Computed values

Compound, Space group, System, Functional, DOS near EF (about ±0.4 eV) [states/eV per atom]
tetragonal CuFeNb4, "P4/mbm, no. 127", "(2,2) superlattice", r²SCAN, 1.069
monoclinic Ga6N3P2As, "Pm, no. 6", -, MS-PBEl, 0.027
HfTiCr4, F-43m, 1 + 1 superlattice, LDA+SOC, 0.733
hcp Ag, P63/mmc, -, MS2, 0.280
tetragonal AuPtTaMg, "P4mm, no. 99", "(3,3) superlattice", PBEsol, 0.472
tetragonal SnMg2SrGe, "I4mm, no. 107", "(1,1) superlattice", vdW-DF-cx, 0.353
orthorhombic In4RhCo, "Pmmm, no. 47", "(1,1) superlattice", vdW-DF3-opt2, 0.602
hexagonal ordered NbTaAl0.5Ga0.5, "P-6m2, no. 187", "(1,1) superlattice", TASK, 0.619
orthorhombic WAs, "Pnma, no. 62", -, MS-PBEl, 0.494
rhombohedral Ir3Cd3Nb2, "R-3m, no. 166", "(1,1) superlattice", LDA, 0.752
MoAsP, Pca21, 2 + 2 superlattice, OFR2, 0.248
YRh, P63/mmc, -, LDA, 0.423